| compound | space group | functional | result |
|---|---|---|---|
| monoclinic intermetallic CoRuNi4Cu6 | Cm | GGA-PBEsol | average distance d_avg from Ru to the 12 nearest atoms 2.508 Å; average distance d_avg from Co to the 12 nearest atoms 2.501 Å |
| orthorhombic intermetallic Ir4Co3Ru2 | Imm2 | GGA-PBEsol | average distance d_avg from Ru to the 12 nearest atoms 2.620 Å |